Simulation summary

crystal, symmetry, method, result
Al8Mn4Sc, I4/mmm, r²SCAN, modulus of the manganese nuclear quadrupole coupling e²Qq/h 26.1 MHz; maximum manganese nuclear quadrupole resonance (NQR) frequency 7.82 MHz
GaAuMgCa, Amm2, r²SCAN, modulus of the gallium nuclear quadrupole coupling e²Qq/h 12.0 MHz; maximum gallium nuclear quadrupole resonance (NQR) frequency 6.47 MHz
Ru4UB4, I41/acd, r²SCAN, modulus of the boron nuclear quadrupole coupling e²Qq/h 0.440 MHz; maximum boron nuclear quadrupole resonance (NQR) frequency 0.241 MHz
In3AuPd2Mg3, P-62m, r²SCAN, modulus of the palladium nuclear quadrupole coupling e²Qq/h 4.04 MHz; maximum palladium nuclear quadrupole resonance (NQR) frequency 1.21 MHz; electric field gradient (EFG) Vzz at indium nuclei 3.85 ×10²¹ V/m²; EFG asymmetry (In) 0.80; modulus of the indium nuclear quadrupole coupling e²Qq/h 71.9 MHz; maximum indium nuclear quadrupole resonance (NQR) frequency 11.3 MHz
NiSrGe2, R-3m, r²SCAN, modulus of the nickel nuclear quadrupole coupling e²Qq/h 4.43 MHz; maximum nickel nuclear quadrupole resonance (NQR) frequency 2.21 MHz; electric field gradient (EFG) Vzz at germanium nuclei 0.61 ×10²¹ V/m²; EFG asymmetry (Ge) 0.00; modulus of the germanium nuclear quadrupole coupling e²Qq/h 2.88 MHz; maximum germanium nuclear quadrupole resonance (NQR) frequency 0.480 MHz
Ba2SrSi6, P6/mmm, r²SCAN, modulus of the strontium nuclear quadrupole coupling e²Qq/h 11.3 MHz; maximum strontium nuclear quadrupole resonance (NQR) frequency 1.88 MHz; electric field gradient (EFG) Vzz at silicon nuclei -3.16 ×10²¹ V/m²; EFG asymmetry (Si) 0.17
AlZnPt2Ni2Ti2, P-4m2, r²SCAN, modulus of the zinc nuclear quadrupole coupling e²Qq/h 0.161 MHz; maximum zinc nuclear quadrupole resonance (NQR) frequency 0.048 MHz; electric field gradient (EFG) Vzz at aluminum nuclei -0.03 ×10²¹ V/m²
Al2Co2Fe2TiHf, P-4m2, r²SCAN, modulus of the titanium nuclear quadrupole coupling e²Qq/h 0.655 MHz; maximum titanium nuclear quadrupole resonance (NQR) frequency 0.140 MHz; electric field gradient (EFG) Vzz at iron nuclei -0.31 ×10²¹ V/m²; EFG asymmetry (Fe) 0.76; electric field gradient (EFG) Vzz at cobalt nuclei -0.126 ×10²¹ V/m²; EFG asymmetry (Co) 0.05
MnLa4OSe6, P63mc, r²SCAN, modulus of the oxygen nuclear quadrupole coupling e²Qq/h 0.537 MHz; maximum oxygen nuclear quadrupole resonance (NQR) frequency 0.161 MHz
Rb2Ni3PdF12, R-3m, r2SCAN+U, modulus of the nickel nuclear quadrupole coupling e²Qq/h 30.0 MHz; maximum nickel nuclear quadrupole resonance (NQR) frequency 15.1 MHz
AlCu2SrS4, I-42m, r²SCAN, modulus of the copper nuclear quadrupole coupling e²Qq/h 8.58 MHz; maximum copper nuclear quadrupole resonance (NQR) frequency 4.29 MHz; electric field gradient (EFG) Vzz at aluminum nuclei -0.23 ×10²¹ V/m²; EFG asymmetry (Al) 0.00; modulus of the aluminum nuclear quadrupole coupling e²Qq/h 0.798 MHz; maximum aluminum nuclear quadrupole resonance (NQR) frequency 0.239 MHz
AlBC, P-6m2, r²SCAN, modulus of the boron nuclear quadrupole coupling e²Qq/h 3.35 MHz; maximum boron nuclear quadrupole resonance (NQR) frequency 1.67 MHz; electric field gradient (EFG) Vzz at carbon nuclei 2.81 ×10²¹ V/m²; EFG asymmetry (C) 0.00
HfCe3Li3S8, R-3m, r²SCAN, modulus of the hafnium nuclear quadrupole coupling e²Qq/h 3.96 MHz; maximum hafnium nuclear quadrupole resonance (NQR) frequency 0.848 MHz
InLaS3, Pnma, r²SCAN, modulus of the indium nuclear quadrupole coupling e²Qq/h 106 MHz; maximum indium nuclear quadrupole resonance (NQR) frequency 16.7 MHz
Cs2CuCdBr6, I4/mmm, r2SCAN+U+rVV10, modulus of the copper nuclear quadrupole coupling e²Qq/h 54.3 MHz; maximum copper nuclear quadrupole resonance (NQR) frequency 27.2 MHz; electric field gradient (EFG) Vzz at cadmium nuclei -14.5 ×10²¹ V/m²; EFG asymmetry (Cd) 0.00
Al2AgFe, P4/mmm, r²SCAN, modulus of the aluminum nuclear quadrupole coupling e²Qq/h 3.14 MHz; maximum aluminum nuclear quadrupole resonance (NQR) frequency 0.943 MHz
NiMg3Ca, Cmmm, r²SCAN, modulus of the nickel nuclear quadrupole coupling e²Qq/h 8.99 MHz; maximum nickel nuclear quadrupole resonance (NQR) frequency 4.52 MHz
Ti3Zn2Al2, Immm, r²SCAN, modulus of the aluminum nuclear quadrupole coupling e²Qq/h 8.39 MHz; maximum aluminum nuclear quadrupole resonance (NQR) frequency 2.50 MHz
Bi2Ca2Ra2S, I4/mmm, r2SCAN+rVV10, modulus of the sulfur nuclear quadrupole coupling e²Qq/h 1.95 MHz; maximum sulfur nuclear quadrupole resonance (NQR) frequency 0.975 MHz
Bi2Cu2ScO4S2, I4/mmm, r2SCAN+rVV10, modulus of the copper nuclear quadrupole coupling e²Qq/h 15.3 MHz; maximum copper nuclear quadrupole resonance (NQR) frequency 7.64 MHz; electric field gradient (EFG) Vzz at scandium nuclei 0.04 ×10²¹ V/m²; electric field gradient (EFG) Vzz at oxygen nuclei -4.78 ×10²¹ V/m²; EFG asymmetry (O) 0.85; modulus of the oxygen nuclear quadrupole coupling e²Qq/h 2.96 MHz
Pt5VGe, P4/mmm, r²SCAN, modulus of the germanium nuclear quadrupole coupling e²Qq/h 7.69 MHz; maximum germanium nuclear quadrupole resonance (NQR) frequency 1.28 MHz
Ba2NF, R-3m, r²SCAN, modulus of the nitrogen nuclear quadrupole coupling e²Qq/h 0.263 MHz; maximum nitrogen nuclear quadrupole resonance (NQR) frequency 0.197 MHz; electric field gradient (EFG) Vzz at fluorine nuclei -0.40 ×10²¹ V/m²; EFG asymmetry (F) 0.00
RhTiHf, I4mm, r²SCAN, modulus of the titanium nuclear quadrupole coupling e²Qq/h 7.24 MHz; maximum titanium nuclear quadrupole resonance (NQR) frequency 1.55 MHz; electric field gradient (EFG) Vzz at rhodium nuclei -1.32 ×10²¹ V/m²; EFG asymmetry (Rh) 0.00
C18H14Cl2OTi, P-1, r2SCAN+rVV10, modulus of the oxygen nuclear quadrupole coupling e²Qq/h 7.13 MHz; maximum oxygen nuclear quadrupole resonance (NQR) frequency 2.07 MHz
SnNbRu2, I4/mmm, r²SCAN, modulus of the niobium nuclear quadrupole coupling e²Qq/h 4.84 MHz; maximum niobium nuclear quadrupole resonance (NQR) frequency 0.807 MHz; electric field gradient (EFG) Vzz at tin nuclei 2.24 ×10²¹ V/m²; EFG asymmetry (Sn) 0.00
trigonal lithium hexafluorozirconate, -, r²SCAN, modulus of the zirconium nuclear quadrupole coupling e²Qq/h 9.76 MHz; maximum zirconium nuclear quadrupole resonance (NQR) frequency 2.93 MHz; electric field gradient (EFG) Vzz at fluorine nuclei 3.75 ×10²¹ V/m²; EFG asymmetry (F) 0.54
Pt2BaGe2, C2/m, r²SCAN, modulus of the germanium nuclear quadrupole coupling e²Qq/h 42.9 MHz; maximum germanium nuclear quadrupole resonance (NQR) frequency 7.14 MHz
CrGeWO6, P42nm, r2SCAN+U, modulus of the germanium nuclear quadrupole coupling e²Qq/h 12.5 MHz; maximum germanium nuclear quadrupole resonance (NQR) frequency 2.04 MHz; electric field gradient (EFG) Vzz at tungsten nuclei -19.1 ×10²¹ V/m²; EFG asymmetry (W) 0.96
Hf3PtAu2Zn3, P-62m, r²SCAN, modulus of the zinc nuclear quadrupole coupling e²Qq/h 2.59 MHz; maximum zinc nuclear quadrupole resonance (NQR) frequency 0.774 MHz
VCaF6, P-1, r2SCAN+U, modulus of the vanadium nuclear quadrupole coupling e²Qq/h 14.3 MHz; maximum vanadium nuclear quadrupole resonance (NQR) frequency 3.06 MHz
HfV2O7, Pa-3, r²SCAN, modulus of the vanadium nuclear quadrupole coupling e²Qq/h 3.13 MHz; maximum vanadium nuclear quadrupole resonance (NQR) frequency 0.671 MHz
ZrTi4In, Cmmm, r²SCAN, modulus of the indium nuclear quadrupole coupling e²Qq/h 144 MHz; maximum indium nuclear quadrupole resonance (NQR) frequency 24.1 MHz